First-principles data

Ba₂FeScO₅ (space group P2₁/m) | r2SCAN+U | F_vib(50 K) 53 meV per atom | F_vib(100 K) 50 meV per atom | F_vib(200 K) 37 meV per atom | F_vib(298 K) 15 meV per atom | F_vib(600 K) -90 meV per atom | F_vib(1000 K) -287 meV per atom
D019 Fe₃Sn (space group P6₃/mmc) | r2SCAN meta-GGA | square root of the per-axis mean-square displacement (MSD) of Fe at 298 K 0.090 Å | square root of the per-axis mean-square displacement (MSD) of Sn at 298 K 0.076 Å
CaAl₁₂O₁₉ (space group P6₃mc) | r2SCAN meta-GGA | rms thermal displacement of Ca atoms parallel to c at 298 K 0.119 Å | rms displacement of Ca perpendicular to c at 298 K 0.140 Å | rms thermal displacement of Al atoms parallel to c at 298 K 0.066 Å | rms displacement of Al perpendicular to c at 298 K 0.055 Å | rms thermal displacement of O atoms parallel to c at 298 K 0.066 Å | rms displacement of O perpendicular to c at 298 K 0.065 Å
Ba₂Sn₃O₈ (space group C2/m) | r2SCAN meta-GGA | phonon frequency ω of the mode with the highest Raman intensity 599 cm^-1 | percentage contribution of the strongest mode to the total integrated Raman intensity 26 | absolute Raman scattering efficiency of the strongest line 71 ×10⁻⁹ per cm per sr | total Raman efficiency S_tot 280 ×10⁻⁹ per cm per sr | average electronic contribution to the dielectric constant 3.53
CdBeSe₂ (space group I4̄2d), conduction-band electrons | r2SCAN with spin–orbit coupling | S at carrier concentration 1e+18 cm⁻³ and T = 600 K -372 μV/K | S at carrier concentration 1e+19 cm⁻³ and T = 600 K -186 μV/K | S at carrier concentration 1e+20 cm⁻³ and T = 600 K -60 μV/K
La₃Ga₃Al₂SnO₁₄ (space group P321) | r2SCAN meta-GGA | electronic dielectric constant 3.66 | RI 1.91 | n_max − n_min 0.002 | reflectance in the transparent region below the gap 0.098 | αe 33.9 Å³ per formula unit | maximum polar-mode LO frequency ωLO 840 cm^-1
Mg₃Se₂S (space group Immm) | r2SCAN meta-GGA | electronic dielectric constant 5.47 | ε0 − ε∞ 11.7 | RI 2.34 | n_max − n_min 0.003 | reflectance in the transparent region below the gap 0.161 | αe 16.7 Å³ per formula unit
cubic antiperovskite Ba₃SnO | r2SCAN+rVV10 | computed bandgap 0.00 eV
Sc₃SnB (space group Pm3̄m) | r2SCAN with spin–orbit coupling (remark: The undoped crystal's own electrons and holes change the coefficient by 10 μV/K or more up to 10²¹ per cm³ at 300 K, up to 10²¹ at 600 K and up to 10²¹ at 900 K, and the second set's often at heavier doping and lower temperature too. Those values hang on the overlap, and on giving electrons and holes the same relaxation time. r2SCAN can close a real gap. HSE06 gives these bands no gap) | Seebeck coefficient S (undoped, DOS scattering, 300 K) 26 μV/K | Seebeck coefficient S (undoped, DOS scattering, 600 K) 18 μV/K | Seebeck coefficient S (undoped, DOS scattering, 900 K) 18 μV/K
wolframite-type NiMoO₄ | r2SCAN+U | magnetic moment per atom 0.00 μB per atom
CdZnTe₂ (space group Cm) | HSE06 with spin–orbit coupling | Seebeck coefficient S (undoped, DOS scattering, 900 K) -878 μV/K
Ag₃Ga₂AlSe₆ (space group I4̄) | r2SCAN meta-GGA | ordinary refractive index 2.683 | n (E ∥ c) 2.641